Simulation summary

double perovskite La2CuIrO6 (space group P-1); r2SCAN+U; electron occupation of the 5d subshell per iridium atom: 6.6; centre of gravity of the occupied Ir 5d states with respect to the Fermi energy: -3.76 eV; electron occupation of the 2p subshell per oxygen atom: 4.9; centre of gravity of the occupied O 2p states with respect to the Fermi energy: -3.92 eV
orthorhombic Sr2GaSn6 (space group Amm2); r2SCAN meta-GGA; ε_2 at 0.5 eV excluding the intraband (Drude) term: 100; ε_2 at 0.75 eV excluding the intraband (Drude) term: 52; ε_2 at 1 eV excluding the intraband (Drude) term: 31; ε_2 at 1.25 eV excluding the intraband (Drude) term: 22; ε_2 at 1.5 eV excluding the intraband (Drude) term: 20; ε_2 at 2 eV excluding the intraband (Drude) term: 21
tetragonal Ti5Mn4Ir (space group P4/mmm); r2SCAN meta-GGA; ΔE_f: -0.34 eV atom⁻¹
monoclinic CsReCl2F6 (space group P21/c); r2SCAN meta-GGA; ⟨q_Bader⟩(Cs): 0.94 e; ⟨q_Bader⟩(Re): 2.92 e; ⟨q_Bader⟩(Cl): 0.01 e; ⟨q_Bader⟩(F): -0.65 e
orthorhombic RuSi2 (space group Cmce); r2SCAN meta-GGA; ⟨q_Bader⟩(Ru): -1.00 e; ⟨q_Bader⟩(Si): 0.50 e
orthorhombic Sr3Rh2Zn2 (space group Pbcm); r2SCAN meta-GGA; plasma energy ħω_p: 1.91 eV; RMS Fermi velocity: 2.83 ×10⁵ m/s; electrical resistivity times electron MFP: 41.8 ×10⁻¹⁶ Ω m²; min. plasma freq.: 1.85 eV; max. plasma freq.: 1.98 eV; resistivity–mean free path product along the best axis: 37.7 ×10⁻¹⁶ Ω m²
monoclinic CsMn4O8 (space group C2/m); r2SCAN+U shifted to the HSE06 gap; static refractive index n(0): 2.04; high-frequency dielectric constant: 4.17; n(589 nm): 2.19; birefringence in the long-wavelength limit: 0.402; birefringence at a wavelength of 589 nm: 0.546; E_onset (direct absorption, α = 1/μm): 2.47 eV
monoclinic V3O2Te4 (space group C2/m); r2SCAN+rVV10; electron occupation of the 5p subshell per tellurium atom: 4.3; centre of gravity of the occupied Te 5p states with respect to the Fermi energy: -2.62 eV
orthorhombic SmBiW2O9 (space group Pnma); r2SCAN meta-GGA; principal EFG component V_zz at the Bi site: -39.1 ×10²¹ V/m²; Bi quadrupolar asymmetry parameter η_Q: 0.49; unsigned quadrupole coupling constant (QCC) of Bi: 399 MHz; Bi NQR frequency ν_NQR (highest line): 65.2 MHz
monoclinic Li2MnSbSe4 (space group P2/m); r2SCAN meta-GGA; ⟨q_Bader⟩(Li): 0.90 e; ⟨q_Bader⟩(Mn): 1.21 e; ⟨q_Bader⟩(Sb): 1.14 e; ⟨q_Bader⟩(Se): -1.04 e
tetragonal Ti5Se4 (space group I4/m); r2SCAN meta-GGA; N_3d(E_F) of Ti in states/(eV·Ti atom): 0.77; N_4p(E_F) of Se in states/(eV·Se atom): 0.070
tetragonal K3BeF5 (space group I4/mcm); r2SCAN meta-GGA; ⟨q_Bader⟩(K): 0.89 e; ⟨q_Bader⟩(Be): 1.78 e; ⟨q_Bader⟩(F): -0.89 e
B2 LuIr; r2SCAN meta-GGA; electron occupation of the 5d subshell per lutetium atom: 2.2; centre of gravity of the occupied Lu 5d states with respect to the Fermi energy: -3.21 eV; electron occupation of the 4f subshell per lutetium atom: 14; centre of gravity of the occupied Lu 4f states with respect to the Fermi energy: -4.37 eV; electron occupation of the 5d subshell per iridium atom: 8.0; centre of gravity of the occupied Ir 5d states with respect to the Fermi energy: -2.88 eV
Pd2InGe (space group P21/m); r2SCAN meta-GGA; mean atomic volume: 18.2 A^3/atom
orthorhombic Y2CoSn4 (space group Amm2); r2SCAN meta-GGA; electron occupation of the 5p subshell per tin atom: 2.8; centre of gravity of the occupied Sn 5p states with respect to the Fermi energy: -2.99 eV
NbRu6Al5 (space group Cmmm); r2SCAN meta-GGA; electron occupation of the 4d subshell per niobium atom: 3.9; centre of gravity of the occupied Nb 4d states with respect to the Fermi energy: -3.16 eV; electron occupation of the 4d subshell per ruthenium atom: 7.5; centre of gravity of the occupied Ru 4d states with respect to the Fermi energy: -2.21 eV; electron occupation of the 3p subshell per aluminum atom: 2.0; centre of gravity of the occupied Al 3p states with respect to the Fermi energy: -3.54 eV
Sr3PuO6 (space group R-3); r2SCAN meta-GGA; mean atomic volume: 17.3 A^3/atom
trigonal SrCeNi2P2 (space group P-3m1); r2SCAN meta-GGA; shortest Ni–P distance: 2.28 Å; shortest Ce–Ni distance: 2.95 Å; shortest Sr–P distance: 3.16 Å
Ca2AcPaSe6 (space group R3); r2SCAN+rVV10; mean atomic volume: 30.9 A^3/atom
rhombohedral GaGePo (space group R-3m); HSE06 hybrid DFT; calculated E_g: 0.16 eV
tetragonal ZrRu4Al3 (space group P4/mmm); r2SCAN meta-GGA; ΔE_f: -0.73 eV atom⁻¹
triclinic C10H4I2O3 (space group P-1); r2SCAN+rVV10; B/G ratio: 2.09; speed of longitudinal sound waves: 2.89 km s⁻¹; speed of sound (transverse waves): 1.56 km s⁻¹; average sound velocity: 1.74 km s⁻¹; Debye temperature: 220 K; minimum lattice thermal conductivity: 0.60 W/(m·K)
orthorhombic TaNi2Rh (space group Amm2); r2SCAN meta-GGA; ε_2 at 3 eV excluding the intraband (Drude) term: 26; ε_2 at 5 eV excluding the intraband (Drude) term: 11
cubic CaLaCu2 (space group Fm-3m); r2SCAN meta-GGA; ΔE_f: -0.10 eV atom⁻¹